crystal & space group & system & theory & remark & result \\
\hline
intermetallic Ti3Ru2Cu & I4/mmm & I4/mmm order with 67% unlike pairs & WC & doubtful: it includes the strain energy of another functional's geometry & relative energy vs. P4/mmm ordering 19.47 meV/atom \\
ordered In0.5Ga0.5Se & Fd-3m & - & DFT-HSE06 & doubtful: it includes the strain energy of another functional's geometry & relative energy vs. P4/mmm ordering -24.99 meV/atom \\
ordered In0.5Ga0.5As & Fd-3m & - & OFR2 & doubtful: it includes the strain energy of another functional's geometry & relative energy vs. P4/mmm ordering -30.34 meV/atom \\
intermetallic Hf3Fe2Ni & I4/mmm & I4/mmm order with 67% unlike pairs & DFT-HSE06 & doubtful: it includes the strain energy of another functional's geometry & relative energy vs. P4/mmm ordering 13.85 meV/atom \\
CaSnS2 & Imma & - & DFT-HSE06 & doubtful: it includes the strain energy of another functional's geometry & relative energy vs. P4/mmm ordering 22.55 meV/atom \\
NbRu4Al3 & I41/amd & - & r²SCAN-L & doubtful: it includes the strain energy of another functional's geometry & relative energy vs. P4/mmm ordering 4.173 meV/atom \\
ordered PbSe0.5Te0.5 & R-3m & - & DFT-PBEsol & - & relative energy vs. P4/mmm ordering -28.42 meV/atom \\
intermetallic Sc3HfAg4 & I4/mmm & I4/mmm order with 50% unlike pairs & AM05 & doubtful: it includes the strain energy of another functional's geometry & relative energy vs. P4/mmm ordering 6.754 meV/atom \\
Sr4TeSe3 & I4/mmm & - & DFT-PBEsol & - & relative energy vs. P4/mmm ordering 2.238 meV/atom; m_h* (harmonic average over directions) 0.376 m₀ \\
Ba3CaS4 & Pmma & - & optB88-vdW & doubtful: it includes the strain energy of another functional's geometry & relative energy vs. P4/mmm ordering -2.314 meV/atom \\
CaYSe2 & R-3m & - & RPA@r²SCAN & - & relative energy vs. P4/mmm ordering 1.650 meV/atom \\
nickel zinc antimonide (Ni9ZnSb2) & I4/mmm & I4/mmm order with 56% unlike pairs & PET-OMat-S (machine-learned potential) & - & relative energy vs. P4/mmm ordering -3.267 meV/atom \\
intermetallic RuRh2In3 & I4/mmm & I4/mmm order with 56% unlike pairs & DFT-r2SCAN & - & relative energy vs. P4/mmm ordering -10.60 meV/atom \\
AgGa6Sn & Amm2 & - & DFT-PBEsol & doubtful: the cells may differ in a second way, such as a distortion that only some of them made, so their differences needn't come from the stated change & relative energy vs. P4/mmm ordering 2.475 meV/atom \\
intermetallic Mg6ZnAl & Amm2 & - & MACE-MPA-0 (machine-learned potential) & - & relative energy vs. P4/mmm ordering 0.034 meV/atom \\
intermetallic Hf3Ru2Ni & I4/mmm & I4/mmm order with 56% unlike pairs & vdW-DF-C09 & doubtful: it includes the strain energy of another functional's geometry & relative energy vs. P4/mmm ordering 8.204 meV/atom \\
intermetallic V6MnCo & Amm2 & - & DFT-HSE06 & doubtful: it includes the strain energy of another functional's geometry & relative energy vs. P4/mmm ordering 3.382 meV/atom \\
ScAu6Zn & C2/m & C2/m order & HSE12s & doubtful: it includes the strain energy of another functional's geometry & relative energy vs. P4/mmm ordering 2.246 meV/atom \\
intermetallic NbPt6Zn & Amm2 & - & MS-B86bl & doubtful: it includes the strain energy of another functional's geometry & relative energy vs. P4/mmm ordering 4.260 meV/atom \\
intermetallic LaAg2AlPb & I4mm & I4mm order with 50% unlike pairs & DFT-PBEsol & doubtful & relative energy vs. P4/mmm ordering -20.64 meV/atom \\
intermetallic MgZrGa6 & C2/m & C2/m order & DFT-HSE06 & doubtful: it includes the strain energy of another functional's geometry & relative energy vs. P4/mmm ordering -1.110 meV/atom \\
MgZrPd2 & Cmmm & - & RPA@r²SCAN & - & relative energy vs. P4/mmm ordering 8.209 meV/atom \\
Sc3IrZn2 & I4/mmm & I4/mmm order with 67% unlike pairs & SCAN & doubtful: it includes the strain energy of another functional's geometry & relative energy vs. P4/mmm ordering -23.44 meV/atom \\
intermetallic HfZr6In & Amm2 & - & r²SCAN+SOC & doubtful: it includes the strain energy of another functional's geometry & relative energy vs. P4/mmm ordering 8.469 meV/atom \\